{"compound": "AlAsBiGa", "space_group": "R3m, No. 160", "method": "PBE+D4", "D(E) averaged from about 0.2 eV below to about 0.2 eV above E_F [states/eV per atom]": 0.076}
{"compound": "(110)-oriented NiW surface", "space_group": "P4/mmm, No. 123", "system": "7.5 Å thick layer", "method": "PBEsol", "D(E) averaged from about 0.2 eV below to about 0.2 eV above E_F [states/eV per atom]": 0.935}
{"compound": "(11-20)-oriented C3NbSi2 surface", "space_group": "P3m1, No. 156", "system": "7.9 Å thick layer", "method": "PBEsol", "D(E) averaged from about 0.2 eV below to about 0.2 eV above E_F [states/eV per atom]": 0.252}
{"compound": "(100)-oriented BrClZr surface", "space_group": "P4/nmm, No. 129", "system": "11.6 Å thick layer", "method": "PW91", "D(E) averaged from about 0.2 eV below to about 0.2 eV above E_F [states/eV per atom]": 0.898}
{"compound": "(111)-oriented fluorite-type CoSi2 surface", "space_group": "Fm-3m, No. 225", "system": "15.3 Å thick layer", "method": "r2SCAN", "D(E) averaged from about 0.2 eV below to about 0.2 eV above E_F [states/eV per atom]": 0.447}
{"compound": "(001)-oriented In surface", "space_group": "I-43d, No. 220", "system": "5.6 Å thick layer", "method": "PBEsol", "D(E) averaged from about 0.2 eV below to about 0.2 eV above E_F [states/eV per atom]": 0.481}
{"compound": "(010)-oriented CuIn2 surface", "space_group": "C2/m, No. 12", "system": "5.2 Å thick layer", "method": "RPBE", "remark": "doubtful", "D(E) averaged from about 0.2 eV below to about 0.2 eV above E_F [states/eV per atom]": 0.561}
{"compound": "ordered Ba1.5Sr0.5Bi", "space_group": "Immm, No. 71", "method": "PBEsol", "D(E) averaged from about 0.2 eV below to about 0.2 eV above E_F [states/eV per atom]": 0.442, "Voigt–Reuss–Hill shear modulus [GPa]": 15.20, "Young's modulus (Voigt–Reuss–Hill average) [GPa]": 38.66}
{"compound": "GePTe2Ti", "space_group": "R3m, No. 160", "system": "two-dimensional crystal, 2-layer stack", "method": "r2SCAN+D3(BJ)-ATM", "D(E) averaged from about 0.2 eV below to about 0.2 eV above E_F [states/eV per atom]": 0.386}
{"compound": "(11-20)-oriented BiPd2Sb surface", "space_group": "P-6m2, No. 187", "system": "6.3 Å thick layer", "method": "r2SCAN+rVV10", "D(E) averaged from about 0.2 eV below to about 0.2 eV above E_F [states/eV per atom]": 0.635}
{"compound": "TaNb3N4", "space_group": "P-6m2", "method": "PBE", "D(E) averaged from about 0.2 eV below to about 0.2 eV above E_F [states/eV per atom]": 0.192}
{"compound": "stage-1 C6Li", "method": "PBEsol", "D(E) averaged from about 0.2 eV below to about 0.2 eV above E_F [states/eV per atom]": 0.167}
{"compound": "NbO4W", "space_group": "Cmmm, No. 65", "method": "PBE", "D(E) averaged from about 0.2 eV below to about 0.2 eV above E_F [states/eV per atom]": 0.478}
{"compound": "(110)-oriented Al5NiPt2Ru2 surface", "space_group": "P4mm, No. 99", "system": "6.5 Å thick layer", "method": "PBEsol", "D(E) averaged from about 0.2 eV below to about 0.2 eV above E_F [states/eV per atom]": 0.502}
{"compound": "MoAl2", "space_group": "Cmmm", "system": "(010) surface, 6.1 Å film", "method": "r2SCAN", "D(E) averaged from about 0.2 eV below to about 0.2 eV above E_F [states/eV per atom]": 0.687}
{"compound": "(100)-oriented Ir4Pd surface", "space_group": "C2/m, No. 12", "system": "7.9 Å thick layer", "method": "LDA", "D(E) averaged from about 0.2 eV below to about 0.2 eV above E_F [states/eV per atom]": 1.320}